First-principles data

Within LAK on r2SCAN geometries, an H atom (neighbours Ga at 1.56 Å (which has 3 O); nearest O at 2.77 and 2.97 Å) at an O vacancy holding one H (charge 0; as H on metal; the missing O was bonded to 1 Ga and 2 Zn; nearest metals Ga at 1.7 Å, Zn at 2.8 Å, Zn at 2.8 Å, In at 3.0 Å and In at 3.6 Å) in amorphous InGaZnO4 of low density (4.75 g/cm³) (remark: not checked against measurements; a learned potential made the glass; this form is never the stable one in HSE06) is found to have an isotropic ¹H hyperfine coupling of 21.4 MHz, a principal ¹H hyperfine value (smallest in size) of 18.9 MHz, a principal ¹H hyperfine value (middle in size) of 19.4 MHz and a principal ¹H hyperfine value (largest in size) of 25.7 MHz.